Computed values

Q: What does PBE0-D3(BJ)/SMD//B3LYP-D4 give for the reaction of TaO(OH)2–OTaO(OH)2 (model compound for Ta2O5) with HF and the H3O⁺ ion that cleaves the Ta–O linkage in water (extra explicit H2O: 3, etchant: 1 mol/L, preassociated, pathway: metal binds incoming ligand first) (remark: this method missed its lab check; the metal has fewer neighbors than in many solids, so may react far more easily than its film; the metal may hold too few waters; ωB97M-V's barriers on metals are below measured ones; forms with a further bridge, which can be much lower, were left out)?
A: The Gibbs free energy barrier at 25 °C (largest rise from the reactants or any preceding minimum) is 64.9 kJ mol⁻¹ and the log10 k (Eyring, per bond, k in s⁻¹, 25 °C, 1 M preassociated etchant) is 1.4.

Q: What does LAK on r2SCAN geometries give for an O atom (bonded to 3 In; 3.36 Å from the defect) at interstitial H (charge +1; as a hydroxyl; nearest metals In at 2.5 Å, In at 2.7 Å, Zn at 2.8 Å, In at 2.9 Å and In at 3.0 Å) in amorphous phase of In-Ga-Zn-O with 5:1:3 cation stoichiometry (remark: such values missed their lab check; a learned potential made the glass)?
A: The oxygen-17 quadrupolar coupling C_Q is 5.65 MHz.